Calculated properties

Calculations on an oxygen monovacancy neighboring a silicon-on-gallium substitution in indium gallium zinc oxide (InGaZnO4) (No. 10) (Ga and Zn ordered in rows, charge +1, on the O site with 2 Ga at 1.88 to 2.15 Å and 2 Zn at 1.97 Å, atom: Ga with 4 O at 1.93 to 2.49 Å, 1.6 Å from the defect) with HSE06 ΔSCF on r2SCAN geometries (remark: such values missed their lab check, which had only other elements) yield a Ga 2p core-electron binding energy shift (ΔCEBE) relative to the pristine lattice of -0.02 eV.

With HSE06 ΔSCF on r2SCAN geometries, we obtain for a Ga atom (neighbours O at 1.87, 1.89, 1.92 and 2.00 Å; H at 1.68 Å; nearest metal Ga at 2.94 Å; 1.68 Å from the defect) at an O vacancy holding two H (charge +2; as one H on metal and a hydroxyl; the missing O was bonded to 1 In and 2 Ga; nearest metals Ga at 2.0 Å, In at 2.0 Å, Ga at 2.5 Å, Zn at 3.5 Å and Ga at 3.5 Å) in amorphous In-Ga-Zn oxide (In:Ga:Zn = 2:3:1) (remark: not checked against measurements; a learned potential made the glass; without the cell's charged background, about 0.2 eV higher per unit of positive charge) a Ga 2p chemical shift in binding energy, referenced to the average of all Ga sites in the defect-free film of -0.17 eV.

With r2SCAN ΔSCF, we obtain for a Ga atom (neighbours O at 1.85, 1.85 and 1.91 Å; H at 1.55 Å; nearest metal Ga at 2.73 Å; 1.55 Å from the defect) at interstitial H (charge -1; as H on metal; nearest metals Ga at 1.5 Å, Ga at 2.0 Å, Ga at 3.2 Å, Zn at 3.3 Å and Ga at 3.6 Å) in amorphous gallium zinc oxide with an atomic Ga:Zn ratio of 5:1 (remark: not checked against measurements; a learned potential made the glass; usually not the lowest form at this charge; includes a lasting rearrangement of the glass; without the cell's charged background, about 0.2 eV higher per unit of positive charge) a Ga 2p chemical shift in binding energy, referenced to the average of all Ga sites in the defect-free film of -0.01 eV.

With HSE06 ΔSCF on r2SCAN geometries, we obtain for a Ga atom (with a share of the trapped electrons; neighbours O at 1.91, 1.91 and 1.92 Å; nearest metal Zn at 2.44 Å; 2.84 Å from the defect) at interstitial H (charge -1; as a hydroxyl; nearest metals Zn at 2.3 Å, Ga at 2.5 Å, In at 2.5 Å, Zn at 2.7 Å and Ga at 2.8 Å) in amorphous 4:1:1 indium-gallium-zinc oxide (remark: not checked against measurements; a learned potential made the glass; it may ionize in a larger cell; metals trap two of the electrons, and in HSE06 such forms are almost never as stable as charge +1; without the cell's charged background, about 0.2 eV higher per unit of positive charge) a Ga 2p chemical shift in binding energy, referenced to the average of all Ga sites in the defect-free film of -0.85 eV.

With r2SCAN ΔSCF, we obtain for a metal with a share of the trapped electrons at interstitial H (charge -1; with two electrons trapped on metals) in amorphous 1:3:6 indium-gallium-zinc oxide (remark: not checked against measurements; a learned potential made the glass; without the cell's charged background, about 0.2 eV higher per unit of positive charge; some sites include a lasting rearrangement of the glass; most sites are probably less stable than at charge +1) a mean Ga 2p core-level binding-energy shift over 5 Ga sites (relative to the Ga mean in the defect-free film) of -0.38 eV, a min. ΔBE(Ga 2p) (5 Ga sites, vs. mean Ga BE of the defect-free film) of -0.48 eV and a highest gallium 2p binding-energy shift among the 5 sites occupied by gallium, with that element's mean in the defect-free film taken as zero of -0.31 eV.

Calculations on a Ga atom (neighbours O at 1.82, 1.86 and 1.94 Å; H at 1.56 Å; nearest metal Ga at 3.02 Å; 1.56 Å from the defect) at an O vacancy holding one H (charge +1; as H on metal; the missing O was bonded to 3 Ga; nearest metals Ga at 1.8 Å, Ga at 2.3 Å, Ga at 2.8 Å, Ga at 3.0 Å and Ga at 3.1 Å) in amorphous In-Ga-Zn oxide (In:Ga:Zn = 1:4:1) with LAK ΔSCF on r2SCAN geometries (remark: not checked against measurements; a learned potential made the glass; without the cell's charged background, about 0.2 eV higher per unit of positive charge) yield a Ga 2p chemical shift in binding energy, referenced to the average of all Ga sites in the defect-free film of 0.08 eV.

With r2SCAN ΔSCF, we obtain for a Ga atom (neighbours O at 1.92, 1.95, 1.97, 1.99, 2.10 and 2.32 Å; nearest metal Ga at 3.13 Å) in amorphous In-Ga oxide (In:Ga = 1:5) (defect-free, quenched sample 2) (remark: not checked against measurements; a learned potential made the glass) a Ga 2p chemical shift in binding energy, referenced to the average of all Ga sites in the defect-free film of 0.30 eV.

Calculations on a metal with a share of the trapped electrons at an O vacancy holding one H (charge -1; with two electrons trapped on metals) in amorphous 2:1:2 indium-gallium-zinc oxide with r2SCAN ΔSCF (remark: not checked against measurements; a learned potential made the glass; without the cell's charged background, about 0.2 eV higher per unit of positive charge; most sites may ionize in a larger cell; some sites aren't minima in HSE06; some sites include a lasting rearrangement of the glass; most sites are probably less stable than at charge +1) yield a mean Ga 2p core-level binding-energy shift over 5 Ga sites (relative to the Ga mean in the defect-free film) of -0.50 eV, a min. ΔBE(Ga 2p) (5 Ga sites, vs. mean Ga BE of the defect-free film) of -0.64 eV and a highest gallium 2p binding-energy shift among the 5 sites occupied by gallium, with that element's mean in the defect-free film taken as zero of -0.39 eV.

Calculations on a Ga atom (with a share of the trapped electrons; neighbours O at 1.85, 1.89 and 1.90 Å; nearest metal In at 2.50 Å; 2.46 Å from the defect) at interstitial H (charge -1; as a hydroxyl; nearest metals Ga at 2.5 Å, Ga at 2.5 Å, In at 2.5 Å, In at 2.6 Å and In at 2.7 Å) in amorphous indium gallium oxide with an atomic In:Ga ratio of 3:1 with r2SCAN ΔSCF (remark: not checked against measurements; a learned potential made the glass; metals trap two of the electrons, and in HSE06 such forms are almost never as stable as charge +1; without the cell's charged background, about 0.2 eV higher per unit of positive charge) yield a Ga 2p chemical shift in binding energy, referenced to the average of all Ga sites in the defect-free film of -0.13 eV.

Calculations on a Ga atom (with a share of the trapped electrons; neighbours O at 1.83, 1.92 and 1.93 Å; nearest metal In at 2.58 Å; 2.47 Å from the defect) at interstitial H (charge -1; as a hydroxyl; nearest metals Zn at 2.4 Å, Ga at 2.5 Å, In at 2.5 Å, In at 3.0 Å and Ga at 3.2 Å) in amorphous 2:2:1 indium-gallium-zinc oxide with LAK ΔSCF on r2SCAN geometries (remark: not checked against measurements; a learned potential made the glass; it may ionize in a larger cell; metals trap two of the electrons, and in HSE06 such forms are almost never as stable as charge +1; without the cell's charged background, about 0.2 eV higher per unit of positive charge) yield a Ga 2p chemical shift in binding energy, referenced to the average of all Ga sites in the defect-free film of -0.74 eV.

Calculations on a substitutional gallium atom neighboring a substitutional arsenic atom in diamond-cubic germanium (No. 227) (at the measured lattice, charge 0, atom: Ga with 3 Ge at 2.42 Å and 1 As at 2.50 Å, part of the defect) with HSE06 ΔSCF on r2SCAN geometries (remark: such values missed their lab check, which had only other elements; one k-point can split like atoms by about 0.3 eV) yield a Ga 2p XPS chemical shift vs. Ga on the Ge site (q = -1) of 0.54 eV.

With HSE06 ΔSCF on r2SCAN geometries, we obtain for a Ga atom (with a share of the trapped electrons; neighbours O at 1.88, 1.94 and 1.95 Å; nearest metal Ga at 2.41 Å; 3.75 Å from the defect) at interstitial H (charge -1; as a hydroxyl; nearest metals Ga at 2.2 Å, Ga at 2.7 Å, Ga at 3.0 Å, Ga at 3.2 Å and Ga at 3.3 Å) in amorphous Ga2O3 (remark: not checked against measurements; a learned potential made the glass; metals trap two of the electrons, and in HSE06 such forms are almost never as stable as charge +1; includes a lasting rearrangement of the glass; without the cell's charged background, about 0.2 eV higher per unit of positive charge) a Ga 2p chemical shift in binding energy, referenced to the average of all Ga sites in the defect-free film of -0.77 eV.

Calculations on a tantalum-on-tin substitution neighboring a gallium-on-tin substitution in rutile tin(IV) oxide (charge 0, atom: Ga with 6 O at 1.97 to 2.16 Å, part of the defect) with HSE06 ΔSCF on r2SCAN geometries (remark: such values missed their lab check, which had only other elements) yield a Ga 2p XPS chemical shift vs. Ga on the Sn site (q = -1) of 0.75 eV.

Calculations on a Ga atom (neighbours O at 1.83, 1.84, 1.88 and 1.88 Å; nearest metal Zn at 2.85 Å) in amorphous 1:3:2 indium-gallium-zinc oxide (defect-free quenched configuration #1) with r2SCAN ΔSCF (remark: not checked against measurements; a learned potential made the glass) yield a Ga 2p chemical shift in binding energy, referenced to the average of all Ga sites in the defect-free film of 0.11 eV.

Calculations on a Ga atom (with a share of the trapped electrons; neighbours O at 1.82, 1.86 and 1.90 Å; nearest metal In at 2.60 Å; 4.5 Å from the defect) at interstitial H (charge -1; as a hydroxyl; nearest metals Ga at 2.5 Å, In at 2.6 Å, In at 2.8 Å, In at 2.9 Å and In at 3.0 Å) in amorphous In-Ga oxide (In:Ga = 1:1) with r2SCAN ΔSCF (remark: not checked against measurements; a learned potential made the glass; metals trap two of the electrons, and in HSE06 such forms are almost never as stable as charge +1; includes a lasting rearrangement of the glass; without the cell's charged background, about 0.2 eV higher per unit of positive charge) yield a Ga 2p chemical shift in binding energy, referenced to the average of all Ga sites in the defect-free film of -0.78 eV.

Calculations on a Ga atom (bonded to 4 O at 1.79 to 2.09 Å and 1 Cl at 2.52 Å; bonded to the added Cl; 0.5 Å into the amorphous InGa3Zn2O8 from the interface) at an O vacancy with added Cl (charge +1; 0.8 Å into the amorphous InGa3Zn2O8 from the interface) in a stack of non-crystalline Al2O3 layer over a non-crystalline InGa3Zn2O8 underlayer with r2SCAN ΔSCF on HSE06 geometries (remark: atoms' shifts narrowly missed their lab check; one small model of the interface) yield an EB − ⟨EB⟩ for Ga 2p (average taken inside the amorphous InGa3Zn2O8 without the defect) of 0.93 eV.

Calculations on an iridium interstitial in alpha-gallium mononitride (charge +1, atom: Ga with 3 N at 1.88 to 2.12 Å and 1 Ir at 2.29 Å, 2.3 Å from the defect) with PBEsol ΔSCF on r2SCAN geometries (remark: such values missed their lab check, which had only other elements) yield a Ga 2p core-electron binding energy shift (ΔCEBE) relative to the pristine lattice of 0.59 eV.

With r2SCAN ΔSCF, we obtain for the metal atom (of those within 4 Å) whose 1s level changes most at interstitial H (charge +1) in amorphous 3:2:1 indium-gallium-zinc oxide (remark: not checked against measurements; a learned potential made the glass; without the cell's charged background, about 0.2 eV higher per unit of positive charge) a mean Ga 2p core-level binding-energy shift over 4 Ga sites (relative to the Ga mean in the defect-free film) of 0.13 eV, a min. ΔBE(Ga 2p) (4 Ga sites, vs. mean Ga BE of the defect-free film) of -0.35 eV and a highest gallium 2p binding-energy shift among the 4 sites occupied by gallium, with that element's mean in the defect-free film taken as zero of 0.39 eV.

With LAK ΔSCF on r2SCAN geometries, we obtain for a Ga atom (neighbours O at 1.83, 1.83 and 1.87 Å; H at 1.61 Å; nearest metal Zn at 2.89 Å; 1.61 Å from the defect) at interstitial H (charge -1; as H on metal; nearest metals Ga at 1.6 Å, Zn at 2.0 Å, Zn at 2.8 Å, Zn at 2.9 Å and Zn at 3.1 Å) in amorphous gallium zinc oxide with an atomic Ga:Zn ratio of 1:5 (remark: not checked against measurements; a learned potential made the glass; usually not the lowest form at this charge; includes a lasting rearrangement of the glass; without the cell's charged background, about 0.2 eV higher per unit of positive charge) a Ga 2p chemical shift in binding energy, referenced to the average of all Ga sites in the defect-free film of -0.28 eV.

With r2SCAN ΔSCF, we obtain for a Ga atom (with a share of the trapped electrons; neighbours O at 1.86, 1.87 and 1.87 Å; nearest metal Ga at 2.58 Å; 1.6 Å from the defect) at an O vacancy (charge 0; the missing O was bonded to 2 Ga and 1 Zn; nearest metals Ga at 1.5 Å, Ga at 1.6 Å, Zn at 2.1 Å, Zn at 3.4 Å and Ga at 3.5 Å) in amorphous 1:2:1 indium-gallium-zinc oxide (remark: not checked against measurements; a learned potential made the glass) a Ga 2p chemical shift in binding energy, referenced to the average of all Ga sites in the defect-free film of -0.41 eV.

Calculations on a Ga atom (bonded to 1 H at 1.59 Å and 3 As at 2.43 to 2.50 Å; 1.2 Å into the In0.5Ga0.5As from the interface) in a stack of Al2O3 on (110)-oriented In0.5Ga0.5As with HSE06 ΔSCF (remark: atoms' shifts narrowly missed their lab check; one small model of the interface; the alloy is an ordered stand-in) yield a Ga 2p chemical shift from the average binding energy in the bulk-like region of the In0.5Ga0.5As of -0.49 eV.

With HSE06 ΔSCF on r2SCAN geometries, we obtain for interstitial H in zinc-blende GaAs (F-43m) (charge -1, atom: Ga with 1 H at 1.66 Å and 4 As at 2.44 to 2.91 Å, 1.7 Å from the defect) (remark: such values missed their lab check, which had only other elements; one k-point can split like atoms by about 0.3 eV) a Ga 2p core-electron binding energy shift (ΔCEBE) relative to the pristine lattice of -0.74 eV.

Calculations on a Ga atom (neighbours O at 1.79, 1.85, 1.87 and 1.88 Å; nearest metal In at 2.99 Å) in amorphous 2:1:1 indium-gallium-zinc oxide (defect-free quenched configuration #7) with r2SCAN ΔSCF (remark: not checked against measurements; a learned potential made the glass) yield a Ga 2p chemical shift in binding energy, referenced to the average of all Ga sites in the defect-free film of -0.09 eV.

Calculations on a gallium-on-indium substitution neighboring a fluorine-on-oxygen substitution in bixbyite diindium trioxide (charge +1, on the In site with 6 O at 2.13 to 2.23 Å, atom: Ga with 5 O at 1.90 to 2.09 Å, part of the defect) with r2SCAN ΔSCF (remark: such values missed their lab check, which had only other elements) yield a Ga 2p XPS chemical shift vs. Ga on the In site (q = 0) of 0.56 eV, an initial-state contribution to the Ga 2p core-level shift relative to substitutional Ga on the In site in charge state 0 of 0.58 eV and a final-state component of the Ga 2p CLS (vs. Ga_In with q = 0) of -0.02 eV.

Calculations on a Ga atom (with a share of the trapped electrons; neighbours O at 1.89, 2.01 and 2.05 Å; nearest metal Zn at 2.41 Å; 2.92 Å from the defect) at interstitial H (charge -1; as a hydroxyl; nearest metals Ga at 2.4 Å, Zn at 2.4 Å, Ga at 2.7 Å, Ga at 2.8 Å and Ga at 2.8 Å) in amorphous gallium zinc oxide with an atomic Ga:Zn ratio of 1:1 with LAK ΔSCF on r2SCAN geometries (remark: not checked against measurements; a learned potential made the glass; metals trap two of the electrons, and in HSE06 such forms are almost never as stable as charge +1; includes a lasting rearrangement of the glass; without the cell's charged background, about 0.2 eV higher per unit of positive charge) yield a Ga 2p chemical shift in binding energy, referenced to the average of all Ga sites in the defect-free film of -0.72 eV.

With HSE06 ΔSCF on r2SCAN geometries, we obtain for a Ga atom (neighbours O at 1.86, 1.97, 1.99 and 1.99 Å; H at 1.62 Å; nearest metal Ga at 2.69 Å; 1.62 Å from the defect) at an O vacancy holding one H (charge -1; as H on metal; the missing O was bonded to 3 Ga; nearest metals Ga at 1.8 Å, Ga at 2.4 Å, Ga at 2.5 Å, Ga at 2.6 Å and Zn at 3.0 Å) in amorphous Ga-Zn oxide (Ga:Zn = 2:1) (remark: not checked against measurements; a learned potential made the glass; metals trap two of the electrons, and in HSE06 such forms are almost never as stable as charge +1; without the cell's charged background, about 0.2 eV higher per unit of positive charge) a Ga 2p chemical shift in binding energy, referenced to the average of all Ga sites in the defect-free film of -0.89 eV.

With PBEsol ΔSCF on HSE06 geometries, we obtain for a Ga atom (bonded to 4 N at 1.84 to 1.97 Å; 1.8 Å from the defect's centre; 1.5 Å into the GaN from the interface at the N face (000-1) of GaN) at an N dangling bond (backed by three Ga) (charge -1; 1.0 Å into the GaN from the interface at the N face (000-1) of GaN) in a stack of SiO2 on polar-face GaN (remark: atoms' shifts narrowly missed their lab check; one small model of the interface) a change in the same atom's Ga 2p binding energy on introducing the defect of -0.97 eV, an initial-state Ga 2p binding energy shift relative to the same atom in the defect-free structure of -0.93 eV and a screening part of the defect-induced Ga 2p core-level shift (same atom, with vs. without the defect) of -0.04 eV.

Calculations on a Ga atom (neighbours O at 1.81, 1.87 and 1.89 Å; H at 1.53 Å; nearest metal Ga at 3.04 Å; 1.53 Å from the defect) at interstitial H (charge -1; as H on metal; nearest metals Ga at 1.5 Å, In at 2.3 Å, Zn at 2.5 Å, Zn at 2.5 Å and Zn at 3.1 Å) in amorphous In-Ga-Zn oxide (In:Ga:Zn = 1:1:4) with HSE06 ΔSCF on r2SCAN geometries (remark: not checked against measurements; a learned potential made the glass; usually not the lowest form at this charge; includes a lasting rearrangement of the glass; without the cell's charged background, about 0.2 eV higher per unit of positive charge) yield a Ga 2p chemical shift in binding energy, referenced to the average of all Ga sites in the defect-free film of -0.43 eV.

Calculations on a Ga atom (bonded to 4 O at 1.81 to 1.90 Å; 0.4 Å into the amorphous In3GaZn2O8 from the interface) in a stack of non-crystalline Al2O3 layer over a non-crystalline In3GaZn2O8 underlayer with PBEsol ΔSCF on HSE06 geometries (remark: atoms' shifts narrowly missed their lab check; one small model of the interface) yield a Ga 2p XPS peak shift towards higher binding energy from the average position inside the amorphous In3GaZn2O8 of -0.02 eV, a Ga 2p BE shift due to initial-state effects, relative to the average BE inside the a-In3GaZn2O8 layer of -0.20 eV and a screening contribution to the Ga 2p binding energy shift relative to the average in the amorphous In3GaZn2O8 interior of 0.18 eV.

Calculations on a Ga atom (neighbours O at 1.89, 1.91, 2.00 and 2.03 Å; H at 1.73 Å; nearest metal In at 3.08 Å; 1.73 Å from the defect) at an O vacancy holding two H (charge +2; as one H on metal and a hydroxyl; the missing O was bonded to 3 In and 1 Ga; nearest metals Ga at 1.8 Å, In at 2.3 Å, In at 2.3 Å, In at 2.3 Å and In at 3.5 Å) in amorphous In-Ga-Zn oxide (In:Ga:Zn = 5:1:3) with LAK ΔSCF on r2SCAN geometries (remark: not checked against measurements; a learned potential made the glass; without the cell's charged background, about 0.2 eV higher per unit of positive charge) yield a Ga 2p chemical shift in binding energy, referenced to the average of all Ga sites in the defect-free film of 0.42 eV.

Calculations on a Ga atom (bonded to 3 O at 1.86 to 1.89 Å and 1 N at 1.88 Å; bonded to the added N; 0.4 Å into the amorphous Al2O3 from the interface) at an O vacancy with added NH (charge 0; at the interface) in a stack of non-crystalline Al2O3 layer over a non-crystalline InGaZn4O7 underlayer with r2SCAN ΔSCF on HSE06 geometries (remark: atoms' shifts narrowly missed their lab check; one small model of the interface; includes a wider rearrangement of the stack; atoms move off their sites) yield a change in the same atom's Ga 2p binding energy on introducing the defect of -0.75 eV.

With PBEsol ΔSCF on r2SCAN geometries, we obtain for a phosphorus-on-gallium antisite defect in cubic gallium monophosphide (charge 0, atom: Ga with 4 P at 2.32 to 2.38 Å, 3.8 Å from the defect) (remark: such values missed their lab check, which had only other elements) a Ga 2p core-electron binding energy shift (ΔCEBE) relative to the pristine lattice of -0.26 eV.